Calculated properties

Crystal & System & Theory & Remark & Result \\
\hline
amorphous phase of Ta2O5 & reaction Ta-O + H2 → Ta-H + H-O of one molecule with one Ta-O bond, at one 2.02 Å bond picked as typical, with the attacked Ta bonded to 6 O, and the leaving O to 2 Ta at an angle of 167° to the bond & r²SCAN+rVV10 & barely checked against measurements; a learned potential made the glass; probably about 0.2 eV too low, to judge by coupled cluster on molecules; the search is unsure in glasses with a metal; reducing the cations instead may be far more favourable; the attacked bond doesn't fully break; a higher saddle may lie on the way & transition-state energy (relative to the free gas and the empty glass) 2.33 eV; activation barrier (from the molecule's lowest state beside the bond) 2.38 eV \\
OH-terminated amorphous SiO2 (4.1 OH nm⁻²) & reaction O-[C6H15Si]* + MoCl5 → O-MoCl4* + [C6H15Si]Cl at a full inhibitor layer of (tert-butyl)(dimethylamino)dimethylsilane (bound by SiMe2(tBu)(NMe2) + H* → SiC6H15* + C2H7N; 2.1 per nm²), less one molecule per cell,, 1.45 nm² cell & optB88-vdW//r²SCAN+rVV10 & not checked against measurements; one patch of a glass that a learned potential made; the slab has a lower form & transition-state energy (relative to the separated reactants) 0.78 eV; activation barrier (from the adsorbed state) 1.71 eV; reaction energy (from the separated reactants to the adsorbed products) -0.67 eV; reaction energy (from the separated reactants to the separated products) 0.36 eV \\
organosilicate glass (SiCOH) with 25% of the bridging O atoms replaced by CH2 (Si32C16O48H32 supercell) & reaction Si-C + HCl → Si-Cl + H-C of one molecule with one Si-C bond, at one 1.85 Å bond picked as typical, with the attacked Si bonded to 2 O and 2 C, and the leaving C to 2 H and 2 Si at angles of 110°, 110° and 111° to the bond & r²SCAN+rVV10 & barely checked against measurements; the glass is a bond-switching model; probably about 0.2 eV too low, to judge by coupled cluster on molecules & transition-state energy (relative to the free gas and the empty glass) 1.53 eV; activation barrier (from the molecule's lowest state beside the bond) 2.05 eV \\
bare Ru(0001) & reaction Ru(C6H6)(chd) → C12H13Ru* + H* (by C-H scission; Ru(C6H6)(chd) = (benzene)(1,3-cyclohexadiene)ruthenium) at a full inhibitor layer of bis(dimethylamino)dimethylsilane (bound by SiMe2(NMe2)2 → SiC6H17N2* + ½ H2; 1.9 per nm²), 1.57 nm² cell & optB88-vdW//r²SCAN+rVV10 & not checked against measurements; an unconfirmed saddle; the inhibitors move aside, over an unknown barrier & transition-state energy (relative to the separated reactants) 0.35 eV; activation barrier (from the adsorbed state) 1.25 eV; shift of the transition-state energy by the inhibitor (inhibited less uninhibited surface, each at its best site) 2.81 eV \\
bare W(110) & reaction Zr(NMe2)4 → C8H23N4Zr* + H* (by C-H scission; Zr(NMe2)4 = tetrakis(dimethylamido)zirconium) at a full inhibitor layer of acetylacetone (enol) (bound by Hacac → C5H7O2* + ½ H2; 2.7 per nm²), less one molecule per cell,, 1.48 nm² cell & rev-vdW-DF2//r²SCAN+rVV10 & not checked against measurements & transition-state energy (relative to the separated reactants) -0.32 eV; activation barrier (from the adsorbed state) 0.26 eV; shift of the transition-state energy by the inhibitor (inhibited less uninhibited surface, each at its best site) 2.89 eV; reaction energy (from the separated reactants to the adsorbed products) -1.34 eV \\
OH-terminated amorphous Al2O3 (7.2 OH nm⁻²) & reaction [C6H6N]* + Mo(C6H6)2 → [C6H6N]Mo(C6H6)* + C6H6 at a full inhibitor layer of aniline (bound by aniline + OH* → C6H6N* + H2O; 4.5 per nm²), 1.11 nm² cell & HSE06-D3(BJ)//r²SCAN+rVV10 & not checked against measurements; a higher saddle may lie on the way; a structure isn't fully relaxed; from a constrained structure, not a true saddle; one patch of a glass that a learned potential made; the slab has a lower form & transition-state energy (relative to the separated reactants) 5.02 eV \\
bare C54-TiSi2(001) & reaction MoCp2H2 → MoH2(C5H5)* + C5H5* (MoCp2H2 = bis(cyclopentadienyl)dihydridomolybdenum), 1.57 nm² cell & optB88-vdW//r²SCAN+rVV10 & r2SCAN+rVV10 missed its lab check on barriers; a higher saddle may lie on the way; other bonds change too; the slab has a lower form & transition-state energy (relative to the separated reactants) -1.16 eV \\
bare (110) face of molybdenum & reaction [C4H9O3P]H* + MoCl5 → [C4H9O3P]MoCl4* + HCl at a full inhibitor layer of butylphosphonic acid (bound by BuPO3H2 → PC4H10O3* + ½ H2; 5.9 per nm²), less one molecule per cell,, 1.54 nm² cell & optB88-vdW//r²SCAN+rVV10 & not checked against measurements; from a constrained structure, not a true saddle; the reference layer relaxed to a lower form & transition-state energy (relative to the separated reactants) 0.66 eV \\
a-Si3N4 slab terminated by NH2 (4.3 nm⁻²) and NH (4.3 nm⁻²) & reaction N-H* + MoO2Cl2 → N-MoO2Cl* + HCl at a full inhibitor layer of CF3COOH (bound by CF3COOH + NH2* → C2O2F3* + NH3; 3.4 per nm²), less one molecule per cell,, 1.16 nm² cell & ωB97M-V//r²SCAN+rVV10 & not checked against measurements; its edge-sharing tetrahedra may be unusually reactive; one patch of a glass that a learned potential made; the slab has a lower form & transition-state energy (relative to the separated reactants) 0.19 eV; activation barrier (from the adsorbed state) 1.16 eV; reaction energy (from the separated reactants to the adsorbed products) 0.14 eV; reaction energy (from the separated reactants to the separated products) 0.12 eV \\
bare (0001) face of cobalt & reaction Hf(NMe2)4 → C8H23HfN4* + H* (by C-H scission; Hf(NMe2)4 = tetrakis(dimethylamido)hafnium) at a full inhibitor layer of acetic acid (bound by AcOH → C2H3O2* + ½ H2; 6.8 per nm²), 1.47 nm² cell & rev-vdW-DF2//r²SCAN+rVV10 & not checked against measurements; the inhibitors move aside, over an unknown barrier & transition-state energy (relative to the separated reactants) 1.40 eV; activation barrier (from the adsorbed state) 1.96 eV \\
a-Si:H with 10 at.% H (H12Si108 model) & reaction Si-H + H2O → Si-OH + H2 of one molecule with one Si-H bond, at one 1.5 Å bond picked for a low transition state, with the attacked Si bonded to H at 1.50, Si at 2.30, Si at 2.32 and Si at 2.32 Å, and the leaving H to 1 Si & r²SCAN+rVV10 & barely checked against measurements; a learned potential made the glass; some cells of the glass have a lower form; probably about 0.2 eV too low, to judge by coupled cluster on molecules & transition-state energy (relative to the free gas and the empty glass) 1.11 eV \\
porous organosilicate glass (SiCOH) with two methyl groups to three Si (modelled as Si27C18O45H54) & reaction Si-CH3 + HCl → Si-Cl + CH4 of one molecule with one Si-CH3 bond, at one 1.84 Å bond picked for a low transition state, with the attacked Si bonded to O at 1.61, O at 1.63, O at 1.63 and C at 1.84 Å, and the leaving C to 3 H and 1 Si at angles of 111°, 111° and 112° to the bond & r²SCAN on r²SCAN+rVV10 geometries & barely checked against measurements; the glass is a bond-switching model; probably about 0.2 eV too low, to judge by coupled cluster on molecules & transition-state energy (relative to the free gas and the empty glass) 1.60 eV; activation barrier (from the molecule's lowest state beside the bond) 1.85 eV \\